| formula | symmetry | theory | plasma frequency [eV] | rms Fermi velocity [×10⁵ m/s] | resistivity times mean free path [×10⁻¹⁶ Ω m²] | lowest plasma frequency [eV] | highest plasma frequency [eV] | resistivity times mean free path along best axis [×10⁻¹⁶ Ω m²] |
|---|---|---|---|---|---|---|---|---|
| Hf3AsN | Cmcm | DFT (r2SCAN) | 3.20 | 4.80 | 25.7 | 2.36 | 3.67 | 20.0 |